Computed values

We ran LAK on r2SCAN geometries on cubic In₂O₃ (space group Ia-3) in which As replaces 3.12% of the In atoms (9.5×10²⁰ cm⁻³) (ordered array of neutral impurities, 6 nearest-neighbor O, pure host's r2SCAN lattice, local symmetry 1, spin-orbit coupling neglected) (remark: not checked against measurements; another form is close in energy, and other methods may prefer it; one dopant per cell can't show mixed charge states) and found that its host-band free-carrier count per dopant is 0.00.
We ran HSE06 on r2SCAN geometries on cubic In₂O₃ (space group Ia-3) in which B replaces 3.12% of the In atoms (9.5×10²⁰ cm⁻³) (ordered array of neutral impurities, 6 nearest-neighbor O, pure host's r2SCAN lattice, local symmetry 1, spin-orbit coupling neglected) (remark: not checked against measurements; another form is close in energy, and other methods may prefer it) and found that its host-band free-carrier count per dopant is 0.00.
When 4H-SiC (space group P6₃mc) with 1.56% of the Si atoms replaced by Mg (7.6×10²⁰ cm⁻³) (periodically repeated neutral dopants, k site coordinated by 4 C, r2SCAN lattice constants of the pristine host, site symmetry 3m, no SOC) is calculated with HSE06 on r2SCAN geometries (remark: not checked against measurements; another form is close in energy, and other methods may prefer it; one dopant per cell can't show mixed charge states), the host-band free-carrier count per dopant is 0.00.
When bulk Si (Fd-3m) containing N_Si defects at a site fraction of 0.463% (2.3×10²⁰ cm⁻³) (ordered doping, neutral 3m-symmetry centers, lattice parameters constrained to undoped r2SCAN values, excluding spin-orbit coupling) is calculated with TASK on r2SCAN geometries (remark: not checked against measurements; another form is close in energy, and other methods may prefer it; one dopant per cell can't show mixed charge states), the host-band free-carrier count per dopant is 0.00.
We ran TASK on r2SCAN geometries on Se-doped SnO₂ (P42/mnm, 1.04% of O sites substituted, 5.7×10²⁰ cm⁻³) (dopants neutral and periodically arranged, cell fixed at undoped r2SCAN, Wyckoff site symmetry m, no SOC) (remark: not checked against measurements; another form is close in energy, and other methods may prefer it) and found that its host-band free-carrier count per dopant is 0.00.
When Ge-doped cubic SrTiO₃ (Pm-3m) with 6.25% of the Ti sites substituted (1.0×10²¹ cm⁻³) (periodically repeated neutral dopants, lattice constants fixed at the undoped r2SCAN values, no SOC) is calculated with LAK on r2SCAN geometries (remark: not checked against measurements), the host-band free-carrier count per dopant is 0.00.
We ran r2SCAN on AlN (P63mc) with Bi on 2.78% of the N sites (1.3×10²¹ cm⁻³) (periodic array of neutral dopants, at the undoped r2SCAN lattice, no spin-orbit coupling) (remark: not checked against measurements) and found that its host-band free-carrier count per dopant is 0.00.
We ran r2SCAN on ZnO (P63mc) with Mn on 1.39% of the Zn sites (5.9×10²⁰ cm⁻³) (periodic array of neutral dopants, at the undoped r2SCAN lattice, no spin-orbit coupling) (remark: not checked against measurements; one dopant per cell can't show mixed charge states) and found that its host-band free-carrier count per dopant is 0.00.